The reaction Mo(cht)(CO)3 → C10H7MoO3* + H* (by C-H scission, on the surface's metal atoms; Mo(cht)(CO)3 = tricarbonyl(cycloheptatriene)molybdenum) at a full inhibitor layer of butanethiol (bound by BuSH → C4H9S* + ½ H2; 5.6 per nm²), less one molecule per cell, on bare TiN(100) (1.78 nm² cell, gas at 10 Pa) was studied in transition-state theory on r2SCAN+rVV10 (remark: not checked against measurements; from a constrained structure, not a true saddle; the inhibitors move aside, over an unknown barrier; the reference layer relaxed to a lower form; with estimated vibrations), where its log10(ν / s⁻¹) of the reaction out of the adsorbed state at 250 °C equals 10.8 and its log10[k(250 °C)/s⁻¹] for the adsorbed precursor state reacting equals -20.8.

Zn adatom on porous free-standing graphene lacking one six-atom ring, with 6 in-plane O atoms taking the place of the rim atoms was studied in RPBE on r2SCAN+rVV10 geometries (remark: the same calculation in r2SCAN+rVV10 missed its lab check), where its Eb at the lowest-energy site, relative to the free atom (positive = bound) equals -0.09 eV, its energy at the penetration transition state, referenced to the free atom equals 0.94 eV, its ΔE at the most stable site, relative to an adatom on the defect-free sheet equals 0.00 eV and its transition-state energy of through-layer migration, adatom on the pristine layer as reference equals 0.84 eV.

Within r2SCAN-D4//ωB97X-D3(BJ), the gas-phase dissociative ionization e⁻ + GeMe3(StBu) → GeMe3⁺ + StBu + 2 e⁻ (remark: not checked against measurements) is found to have a thermochemical threshold at 0 K of 9.61 eV.

Within HSE06 on r2SCAN geometries, a Ga atom (bonded to 4 O; 3.20 Å from the defect) at an O vacancy holding two H (charge 0; as two H on metals; the missing O was bonded to 2 Ga and 2 Zn; nearest metals Zn at 1.8 Å, Ga at 2.0 Å, Ga at 2.1 Å, Zn at 2.3 Å and Ga at 3.3 Å) in a-Ga-Zn-O (cation ratio Ga:Zn = 5:1) (remark: such values missed their lab check; a learned potential made the glass) is found to have a ⁷¹Ga QCC (C_Q) of 14.6 MHz.

Within ωB97M-V//ωB97X-D3(BJ), the gas-phase dissociation SiMe2I⁺ → SiMe2⁺ + I (remark: not checked against measurements) is found to have a dissociation energy at 0 K of 3.38 eV.

H2 adsorbed on bare Cu(110) (1.08 nm² cell) was studied in r2SCAN+rVV10, where its minimum H(molecule)–Cu(surface) distance equals 1.76 Å, its relative lengthening of the adsorbate's most stretched H-H bond on adsorption equals 7 % and its sum of the Bader net atomic charges over the adsorbed molecule equals -0.01 e.

Within RPBE on rescaled rev-vdW-DF2 geometries, a tetragonal MoSi2(112) slab with one atom of its terminating Si plane replaced by Nb (remark: the same calculation in rev-vdW-DF2 missed its lab check on pure metals) is found to have a substitution energy of Nb for Si relative to bulk Nb and bulk Si of 1.09 eV and an energy of the impurity at this site relative to the same kind of site 4.4 Å deep (negative means more stable here) of -0.45 eV.

a free-standing (100) slab of antipolar orthorhombic (Pbca) HfO2 with 7 cation layers (Miller indices referred to a 10.0 × 5.2 × 5.0 Å cell, clean surface) was studied in r2SCAN+rVV10 (remark: not checked against measurements), where its surface stress along the 5.04 Å cell edge (tensile positive) equals 0.98 N/m, its surface stress f⊥ (perpendicular to the 5.04 Å cell edge, positive for tension) equals 1.55 N/m and its absolute shear surface stress along the 5.04 Å lattice vector equals 2.43 N/m.

Within transition-state theory on rev-vdW-DF2//r2SCAN+rVV10, the reaction O-H* + Ta(NtBu)(NMe2)3 → O-Ta(NtBu)(NMe2)2* + HNMe2 (Ta(NtBu)(NMe2)3 = (tert-butylimido)tris(dimethylamido)tantalum) on non-crystalline SiO2 with 4.1 surface OH groups per square nanometer (1.45 nm² periodic slab, gas held at 10 Pa) (remark: this method missed its lab check on sticking probabilities; a lower path may exist; one patch of a glass that a learned potential made; the saddle may be that of another motion; the slab has a lower form) is found to have a common logarithm of the net per-site reaction rate in s⁻¹ at 150 °C, competition from other reactions ignored of 4.1, a common logarithm of the net per-site reaction rate in s⁻¹ at 250 °C, competition from other reactions ignored of 4.1, a common logarithm of the net per-site reaction rate in s⁻¹ at 350 °C, competition from other reactions ignored of 3.9 and a common logarithm of the net per-site reaction rate in s⁻¹ at 450 °C, competition from other reactions ignored of 3.2.

O on the F site next to the H interstitial in CaF2 (calcium fluoride) (Fm-3m, cubic) (charge 0, C3v symmetry, local vibrational mode: the 2nd highest of 2, a bend or wag of H across its bond to O, 2-fold degenerate) was studied in RPBE at r2SCAN's lattice, where its harmonic vibrational frequency equals 790 cm-1.

an ordinary bond between two C atoms close to where SiO2 meets the polar faces of 4H-SiC (interface model 4) (in the 4H-SiC, 1.1 Å away from interface 1 with SiO2, Si face (0001)) was studied in r²SCAN (remark: one site in one model; one charge is only metastable; the defect moves or rebonds away from this site; the same calculation in HSE06 missed its lab check), where its (+2/0) charge transition level above the VBM of 4H-SiC equals -0.31 eV and its (+1/0) charge transition level above the VBM of 4H-SiC equals -1.29 eV.

the gas-phase reaction AuMe(C2Me2) → AuMe + butyne (C2Me2: 2-butyne, butyne: 2-butyne) was studied in ωB97M(2)//PBE0-D3(BJ) (remark: this method missed its lab check), where its reaction enthalpy for bond cleavage at 298 K equals 124.5 kJ mol⁻¹.

Sb/1H-WSe2 free-standing monolayer with two adjacent top-face Se monovacancies (one Sb atom) (binding site reached from above the sheet) was studied in r2SCAN+rVV10, where its Bader charge on the Sb atom equals -0.02 e, its Hirshfeld spin moment of Sb equals 0.16 μ_B, its N↑ − N↓ equals 1 μ_B and its shortest Sb–W distance d_min equals 2.75 Å.

The reaction HfCp(NMe2)3 → Hf(C5H5)(NMe2)2* + NMe2* (HfCp(NMe2)3 = (cyclopentadienyl)tris(dimethylamido)hafnium) at a full inhibitor layer of benzenethiol (bound by PhSH → C6H5* + S* + ½ H2; 1.9 per nm²) on clean Ru(0001) (1.57 nm² periodic slab, gas held at 10 Pa) was studied in transition-state theory on rev-vdW-DF2//r2SCAN+rVV10 (remark: not checked against measurements; from a constrained structure, not a true saddle; the inhibitors move aside, over an unknown barrier; with estimated vibrations), where its log10[k(250 °C)/s⁻¹] for the adsorbed precursor state reacting equals -9.5.

Within harmonic transition-state theory on optB88-vdW//rev-vdW-DF2, the loss of one H atom from adsorbed SiH2F2 to the Ir(211) surface, leaving SiHF2* and H* (remark: the same calculation in rev-vdW-DF2 missed its lab check on barriers; it probably has a faster way to split; the saddle is mainly another motion than the bond's breaking) is found to have a log10(k1/s⁻¹), forward step, T = 200 °C of 11.6, a log10(k1/s⁻¹), forward step, T = 300 °C of 11.7, a log10(k1/s⁻¹), forward step, T = 400 °C of 11.8, a log10(k_rev/s⁻¹) at 300 °C, per site at unit coverages of -3.0 and a base-10 logarithm of the reactive sticking coefficient at 300 °C of -0.5.

Within TASK, Sn substituting for In near the a-Al2O3/a-In3GaZn2O8 interface (0.0 Å deep in a-Al2O3, measured from interface 1) (remark: one site in one model; shallow levels aren't counted) is found to have a q for E_VBM ≤ EF ≤ E_CBM in a-In3GaZn2O8 of 1 e.